| compound | symmetry | case | theory | remark | theoretical energy band gap [eV] | experiment |
|---|---|---|---|---|---|---|
| NaCrS2 | P-3m1 | on the lattice of NaRhS2 | r²SCAN | - | 1.8 | - |
| orthorhombic Zr4In2AlGa | Cmmm, no. 65 | +1% biaxial strain in the (001) plane | optB88-vdW | - | 0.0 | - |
| tetragonal CoPd4Zn | P4/mmm, no. 123 | at 3 GPa | PBEsol | - | 0.0 | - |
| triclinic HfZr2CrC4 | P1, no. 1 | P1 order | HSE06 | - | 0.0 | - |
| C8H4Cr2Te8P2 | Cmce | - | HSE06 | - | 1.0 | - |
| InGa3PAs2Sb | P1 | - | HSE06 | - | 0.9 | - |
| dhcp cobalt | P6_3/mmc, no. 194 | no spin | rMS-RPBEl | - | 0.0 | Co (A1, Fm-3m): band gap = 0 eV (metallic, no gap) |
| monoclinic CuP2VS6 | P2/c, no. 13 | - | PBEsol+SOC | not the ground state | 0.0 | - |
| rhombohedral graphite (carbon) | R-3m, no. 166 | at 4 GPa | LDA | - | 0.0 | C (phase not stated) at ambient pressure: band gap = 5.3 eV |
| monoclinic CaGe3Te4 | Pm, no. 6 | - | GW (G₀W₀@r2SCAN) | - | 0.8 | - |
| cubic NiRhPdGa | F-43m, no. 216 | +1% biaxial strain in the (001) plane | LDA | - | 0.0 | - |
| orthorhombic Ta7In | Cmmm, no. 65 | at 6 GPa | BLYP | - | 0.0 | - |
| cubic NbV4Co | F-43m, no. 216 | - | LDA | - | 0.0 | - |
| rhombohedral Hg2Ga2S3Se | R3m, no. 160 | - | HSE06+D3(BJ) | - | 0.6 | - |
| triclinic C5H6N2O5 | P-1, no. 2 | - | HSE06+D3 | - | 3.7 | - |
| orthorhombic Ag2MgCl2Br2 | Cmmm, no. 65 | - | HSE06 | - | 2.6 | - |
| Ag2HfTeO6 | R3 | - | r²SCAN | - | 1.1 | - |
| trigonal SrPbTeO6 | P312, no. 149 | - | r²SCAN | - | 2.3 | - |
| orthorhombic UCo2Si2 | Fmmm, no. 69 | - | HSE06 | - | 0.0 | - |
| orthorhombic Hg6ZnCd5Se4Te8 | Fmm2, no. 42 | +3.6% shear strain between [100] and [010] | r²SCAN | doubtful: the gap is so narrow that the bands may be crossed or inverted | 0.1 | - |
| pentaerythritol (C5H12O4) | - | at 6 GPa | DSH | - | 9.3 | - |
| cubic InAlTe3 | Pm-3m, no. 221 | - | r²SCAN | - | 0.0 | - |
| tetragonal Y2SiCrO8 | I-4, no. 82 | at 6 GPa | HSE06 | - | 2.0 | - |
| trigonal Fe3Ir2Ni5 | P3m1, no. 156 | - | PBEsol | - | 0.0 | - |